Computed values

Al4 Ba3 Ge4 (space group Immm) by r2SCAN -> density 4.82 g/cm³, energy above competing phases 219 meV/atom, cohesive energy 3.59 eV/atom, states at Fermi level 0.41 per eV per atom
B18 Ba2 Ca7 S36 (space group P3̄) by HSE06 -> density 2.30 g/cm³
SrAc2S2F4 (space group I4/mmm) by r2SCAN+rVV10 -> density 6.55 g/cm³, energy above competing phases 7 meV/atom, cohesive energy 5.94 eV/atom
UCo2B2 (space group I4/mmm) by r2SCAN -> density 10.89 g/cm³, energy above competing phases 32 meV/atom, cohesive energy 5.83 eV/atom, states at Fermi level 0.34 per eV per atom
BeCH₄Br₂ (space group Ama2) by r2SCAN+D3 -> density 2.42 g/cm³, energy above competing phases 4 meV/atom
NaBaH3 (space group R-3c) by r2SCAN -> density 3.43 g/cm³, energy above competing phases 24 meV/atom, cohesive energy 2.50 eV/atom
Br3 Rb1 Sn1 (space group R3̄) by r2SCAN+rVV10 -> density 3.61 g/cm³, energy above competing phases 59 meV/atom, cohesive energy 3.02 eV/atom
Lu1 Sb1 Zr1 (space group P4/nmm) by r2SCAN+rVV10 -> density 8.90 g/cm³, energy above competing phases -49 meV/atom, cohesive energy 5.33 eV/atom, states at Fermi level 0.82 per eV per atom
Li2MgGe3 (space group I41/amd) by r2SCAN -> density 4.20 g/cm³, energy above competing phases 118 meV/atom, cohesive energy 2.92 eV/atom, states at Fermi level 0.25 per eV per atom
ordered Zr₀.₇₅Ti₀.₂₅N (space group Pm3̄m) by PBEsol -> density 6.95 g/cm³, states at Fermi level 0.38 per eV per atom
Cu1 Ni3 O4 (space group I4/mmm) by r2SCAN+U -> density 6.87 g/cm³, energy above competing phases 64 meV/atom, states at Fermi level 0.30 per eV per atom
Li1 O1 Rb1 (space group P4/nmm) by r2SCAN+rVV10 -> density 4.03 g/cm³, energy above competing phases 20 meV/atom, cohesive energy 3.32 eV/atom
C1 Ir7 Tc2 (space group P3m1) by r2SCAN -> density 19.35 g/cm³, energy above competing phases 132 meV/atom, cohesive energy 7.03 eV/atom, states at Fermi level 0.77 per eV per atom
half-Heusler ZrCoBi by r2SCAN -> density 10.09 g/cm³, energy above competing phases -94 meV/atom, cohesive energy 4.65 eV/atom
Al1 Ir2 Mg1 (space group Pmma) by r2SCAN -> density 12.93 g/cm³, energy above competing phases 13 meV/atom, cohesive energy 5.64 eV/atom, states at Fermi level 0.24 per eV per atom
Al1 Ca1 Pd1 (space group Pbcm) by r2SCAN -> density 4.61 g/cm³, energy above competing phases -6 meV/atom, cohesive energy 4.01 eV/atom, states at Fermi level 0.37 per eV per atom
Br3 Rb1 (space group Pnma) by r2SCAN+rVV10 -> density 3.97 g/cm³, energy above competing phases -47 meV/atom, cohesive energy 2.38 eV/atom
Br1 Cs1 F2 (space group I4/mcm) by r2SCAN+rVV10 -> density 4.37 g/cm³, cohesive energy 2.91 eV/atom
Cr1 S2 Tl1 (space group R3̄m) by r2SCAN+rVV10 -> density 6.53 g/cm³, energy above competing phases 9 meV/atom, cohesive energy 3.91 eV/atom, states at Fermi level 0.03 per eV per atom
Ru2 Sb2 Sr1 (space group I4/mmm) by PBEsol -> density 8.02 g/cm³, states at Fermi level 0.34 per eV per atom
Cu1 Ge1 In1 O4 (space group R3m) by r2SCAN -> density 5.83 g/cm³, energy above competing phases 286 meV/atom, cohesive energy 4.35 eV/atom, states at Fermi level 0.15 per eV per atom
N3 Sr2 V1 (space group C2/c) by r2SCAN+rVV10 -> density 4.68 g/cm³, energy above competing phases -207 meV/atom, cohesive energy 5.28 eV/atom
Pd2 Sb1 (space group I4/mmm) by r2SCAN -> density 10.34 g/cm³, energy above competing phases 82 meV/atom, cohesive energy 3.95 eV/atom, states at Fermi level 0.49 per eV per atom; vs expt.: Pd2 Sb1 (naldrettite, Cmc21): density 10.694 g/cm³ (calculated from X-ray cell)
YIrP (space group P-6m2) by r2SCAN -> density 9.16 g/cm³, cohesive energy 6.17 eV/atom, states at Fermi level 0.636 per eV per atom
B16 Ba7 O31 (space group P1) by r2SCAN -> density 3.61 g/cm³, cohesive energy 6.58 eV/atom
Ga2 Mg1 Te4 (space group I4̄2m) by r2SCAN -> density 4.94 g/cm³, energy above competing phases 20 meV/atom, cohesive energy 2.93 eV/atom
Bi1 Dy1 Li1 Rh1 (space group F4̄3m) by r2SCAN -> density 10.53 g/cm³
AlVO4 (space group P42/mmc) by r2SCAN -> density 3.73 g/cm³, cohesive energy 6.09 eV/atom
H1 Pd1 Sc1 (space group P4/mmm) by r2SCAN -> density 6.60 g/cm³, energy above competing phases 167 meV/atom, cohesive energy 4.15 eV/atom, states at Fermi level 0.51 per eV per atom
TiTcAl6 (space group P4/mmm) by r2SCAN -> density 4.27 g/cm³, energy above competing phases 17 meV/atom, cohesive energy 4.51 eV/atom, states at Fermi level 0.22 per eV per atom
Hg1 Li2 O2 (space group I4/mmm) by r2SCAN -> density 7.07 g/cm³, cohesive energy 3.21 eV/atom
Heusler Fe₂CrSi by PBE -> density 7.29 g/cm³, energy above competing phases 64 meV/atom, cohesive energy 4.89 eV/atom, states at Fermi level 0.87 per eV per atom